formula, symmetry, case, method, result
RaAuBi intermetallic, P6̄m2, -, r²SCAN, total magnetic moment per atom 0.0 μB/atom
copper aluminum tin selenide CuAlSnSe₄, I4̄, -, HSE, computed direct band gap 1.59 eV
BiHgO₂Cl, R3̄m, -, r2SCAN+rVV10, total magnetic moment per atom 0.0 μB/atom
LiAl₃B₂O₈, P2₁/c, -, r²SCAN, ΔEf -3.0 eV/atom
LiBa₃Tb₈Pd₄O₂₀, P1, -, r²SCAN, mass per unit volume 8.09 g cm⁻³; E_hull (compound itself excluded from the hull) 58 meV per atom; density of states at the Fermi energy 0.37 per eV per atom
strontium hydroxide chloride, P6₃mc, -, r²SCAN, ΔEf -2.4 eV/atom
LuTeBr, C2/m, (001)-oriented surface, r2SCAN+D4, γ_surf 0.1 J m⁻²
bismuth magnesium titanate, P2₁/c, -, r²SCAN, mass per unit volume 8.08 g cm⁻³; E_hull (compound itself excluded from the hull) 33 meV per atom; atomisation energy per atom 5.03 eV/atom
Pr3ZnPO4, R-3m, -, r²SCAN, mean surface energy of the equilibrium morphology 0.89 J m⁻²; area fraction of the dominant facet family in the Wulff shape 42 %; equilibrium morphology flatness 1.5; particle elongation (Gibbs–Wulff construction) 1; sphericity of the equilibrium crystal shape 0.87; formation energy ΔEf for a 5 nm crystallite -2.698 eV/atom
BaBe2N2, I4/mcm, -, r²SCAN, volume per atom 13 Å³ per atom
gold dioxide, P4₂/mnm, (100)-oriented surface, r²SCAN, vacuum work function 7.9 eV
sodium lanthanum titanium oxide NaLaTiO₄, P4/nmm, -, HSE, computed direct band gap 4.37 eV